According to optB86b-vdW, CeS2 (P4/nmm) has a density of electronic states g(E) within roughly 0.4 eV on either side of the Fermi level of 2.690 states/eV per atom.
At the DFT (r2SCAN) level, CaRuZn (C2/m) shows a density of electronic states g(E) within roughly 0.4 eV on either side of the Fermi level of 0.574 states/eV per atom.
According to DFT (r2SCAN), a neutral missing La atom in LaPd5Al2 (I4/mmm) (cell size N_atoms = 32) has a density of electronic states g(E) within roughly 0.4 eV on either side of the Fermi level of 0.328 states/eV per atom.
At the HISS level, a neutral Ge-on-Se antisite (site 5 of 5) in ordered Sn0.6Ge0.4Se2 (P-3m1) (cell size N_atoms = 45) shows a density of electronic states g(E) within roughly 0.4 eV on either side of the Fermi level of 0.171 states/eV per atom.
According to rev-vdW-DF2, Pd-site Pb in PdCu3N (Pm-3m) (substituted fraction x = 1/8) has a density of electronic states g(E) within roughly 0.4 eV on either side of the Fermi level of 0.200 states/eV per atom.
According to hybrid DFT (HSE06), Ba4SrCa3Bi4 (I-42m) has a density of electronic states g(E) within roughly 0.4 eV on either side of the Fermi level of 1.038 states/eV per atom, a Γ-point frequency of the computational cell's topmost phonon branch of 177.7 cm-1 and an excess enthalpy over a mechanical mixture of P4/nmm BaCaBi and P4/nmm BaSrBi of 4.511 meV/atom.
According to optPBE-vdW, N-site O (site 2 of 2) in Ta2N (P-31m) (substituted fraction x = 1/9) has a density of electronic states g(E) within roughly 0.4 eV on either side of the Fermi level of 0.429 states/eV per atom.
According to BEEF-vdW, Zn-site Mg (next to 4 Nb and 8 Zn) in ZrNbZn6 (P4/mmm) (substituted fraction x = 1/24) has a density of electronic states g(E) within roughly 0.4 eV on either side of the Fermi level of 0.566 states/eV per atom.
At the DFT-PBEsol level, Sr5Tl3 (Fmmm) shows a density of electronic states g(E) within roughly 0.4 eV on either side of the Fermi level of 1.118 states/eV per atom.
According to DFT-PBEsol, Sc substituting for Fe (next to 8 Fe) in D03 Fe3Ga (Fm-3m) (1 in 24) has a density of electronic states g(E) within roughly 0.4 eV on either side of the Fermi level of 1.048 states/eV per atom, an electron spin polarization in an energy window around EF of -22.70 %, a net spin magnetic moment per cell of 42.03 Bohr magnetons and a largest on-site spin moment of 2.413 Bohr magnetons.
According to DFT-PBEsol, Ba2InSe4 (P21/m) has a density of electronic states g(E) within roughly 0.4 eV on either side of the Fermi level of 0.079 states/eV per atom.
At the optB88-vdW level, a neutral missing Ir atom (site 3 of 3) in La2Ir4Sn3Ge (P-4m2) (cell size N_atoms = 30) shows a density of electronic states g(E) within roughly 0.4 eV on either side of the Fermi level of 0.562 states/eV per atom.
According to r²SCAN+rVV10, Ni10Ag2ZnSb3 (Pmm2) (dopants far apart) has a density of electronic states g(E) within roughly 0.4 eV on either side of the Fermi level of 0.689 states/eV per atom and a pair binding energy (negative = bound) of -0.647 eV.
At the vdW-DF-C09 level, Sr2ZnGeN (P-1) shows a density of electronic states g(E) within roughly 0.4 eV on either side of the Fermi level of 0.545 states/eV per atom.
At the hybrid DFT (HSE06) level, neutral interstitial C in IrPd2Zn5 (I4/mmm) (cell size N_atoms = 32) shows a density of electronic states g(E) within roughly 0.4 eV on either side of the Fermi level of 0.225 states/eV per atom.
According to hybrid DFT (HSE06), Ti-site Mg in ordered Zr0.5Ti0.5Te2 (P2/m) (substituted fraction x = 1/4) has a density of electronic states g(E) within roughly 0.4 eV on either side of the Fermi level of 0.234 states/eV per atom.
According to PBEsol+SOC, Mn substituting for Fe in EuFe4P12 (Im-3) (1 in 8) has a density of electronic states g(E) within roughly 0.4 eV on either side of the Fermi level of 0.652 states/eV per atom, a net spin magnetic moment per cell of 14.35 Bohr magnetons, a largest on-site spin moment of 6.305 Bohr magnetons and a largest single-atom μ_orb (magnitude) of 0.473 Bohr magnetons.
According to HSE06+D3(BJ), 4Hb-TaS2 has a density of electronic states g(E) within roughly 0.4 eV on either side of the Fermi level of 0.430 states/eV per atom.
According to hybrid DFT (HSE06), Pd7SeTe8 (P3m1) (near configuration) has a density of electronic states g(E) within roughly 0.4 eV on either side of the Fermi level of 0.459 states/eV per atom.
At the DFT (r2SCAN) level, a neutral Ni vacancy (site 3 of 3) in Ni3Si (I4/mmm) (32-atom cell) shows a density of electronic states g(E) within roughly 0.4 eV on either side of the Fermi level of 0.864 states/eV per atom.
At the rVV10 level, Pt3TeSSe4 (P3m1) shows a density of electronic states g(E) within roughly 0.4 eV on either side of the Fermi level of 0.311 states/eV per atom.
At the DFT (r2SCAN) level, Hf2CrRh (P4/mmm) shows a density of electronic states g(E) within roughly 0.4 eV on either side of the Fermi level of 0.590 states/eV per atom, an electron spin polarization in an energy window around EF of -51.64 % and a largest on-site spin moment of 1.731 Bohr magnetons.
According to TM, Ta-site W (next to 6 Al and 6 Ta) in Ta2Al (I4_1/amd) (substituted fraction x = 1/16) has a density of electronic states g(E) within roughly 0.4 eV on either side of the Fermi level of 0.540 states/eV per atom.
At the DFT (r2SCAN) level, a neutral Ir-on-Ca antisite in CaIrSn3 (I4mm) (cell size N_atoms = 25) shows a density of electronic states g(E) within roughly 0.4 eV on either side of the Fermi level of 0.412 states/eV per atom.
According to SCAN, a neutral missing Rh atom in Sr2Rh3Zn (R-3m) (cell size N_atoms = 24) has a density of electronic states g(E) within roughly 0.4 eV on either side of the Fermi level of 0.765 states/eV per atom.
At the DFT-PBEsol level, Mn-site Pb in L12 MnPt3 (substituted fraction x = 1/8) (remark: doubtful) shows a density of electronic states g(E) within roughly 0.4 eV on either side of the Fermi level of 0.770 states/eV per atom.
At the DFT-PBEsol level, Pt7Ag (Fm-3m) shows a density of electronic states g(E) within roughly 0.4 eV on either side of the Fermi level of 1.168 states/eV per atom.
According to hybrid DFT (HSE06), a neutral H interstitial in Ti2NbSi6 (C222) (36-atom cell) has a density of electronic states g(E) within roughly 0.4 eV on either side of the Fermi level of 0.226 states/eV per atom.
According to DFT (r2SCAN), Pd-site Ag (11-fold site) in hexagonal Pd2Ge (16.7% Ag-doped) has a density of electronic states g(E) within roughly 0.4 eV on either side of the Fermi level of 0.197 states/eV per atom.
According to r²SCAN+rVV10, a freestanding sheet of FePd2O6 (remark: doubtful: the cell's symmetry or starting geometry may have kept it from a lower structure) has a density of electronic states g(E) within roughly 0.4 eV on either side of the Fermi level of 0.321 states/eV per atom and an electron spin polarization in an energy window around EF of 90.14 %.
At the DFT-PBEsol level, Ga-site Zn in W3Ga (Pm-3n) (substituted fraction x = 1/8) shows a density of electronic states g(E) within roughly 0.4 eV on either side of the Fermi level of 0.365 states/eV per atom.
At the DFT (r2SCAN) level, ZrPtGe (Pnma) shows a density of electronic states g(E) within roughly 0.4 eV on either side of the Fermi level of 0.239 states/eV per atom.